First-principles data

With PBE+D4, we obtain for CsAgCl2 (space group Cmcm) (remark: doubtful: it includes the strain energy of another functional's geometry) a formation energy of -1.29 eV per atom.

With r²SCAN, we obtain for tetragonal TaNbSe$_8$ (space group P422) (remark: doubtful: it includes the strain energy of another functional's geometry) a formation energy of -0.57 eV per atom.

With PBEsol, we obtain for monoclinic Ta$_2$TiC$_3$ (space group C2/m) a formation energy of -0.81 eV per atom.

Calculations on Ca4Si5Ge3 (space group R3m) with r²SCAN yield a formation energy of -0.47 eV per atom.